First-principles data

1. otherwise clean GaN(10-10) surface, reaction CH3* → CH2* + H* (decomposition of an adsorbed fragment; the group's H moves to a surface N atom that is three or more bonds from its site, and its C atom bonds to a surface Ga atom that is two bonds from its site) at two bonded surface atoms (Ga-CH3 and N-H), 1.32 nm² simulation cell: r2SCAN+rVV10 Bader charge of the reacting Ga atom at the transition state 1.63 e, Bader charge of the reacting N atom at the transition state -1.60 e, Bader charge of the reacting C atom at the transition state -0.78 e, Bader charge of the reacting H atom at the transition state 0.33 e
2. β-Ga2O3(010), hydroxylated, terminal OH 5.8 nm⁻², bridging OH 5.8 nm⁻², reaction OH* + EtSH → SEt* + H2O (surface group's replacement), 1.37 nm² simulation cell: r2SCAN+rVV10 Bader charge of the reacting Ga atom at the transition state 1.95 e, Bader charge of the reacting O atom at the transition state -1.23 e, Bader charge of the reacting S atom at the transition state -0.43 e, Bader charge of the reacting H atom at the transition state 0.41 e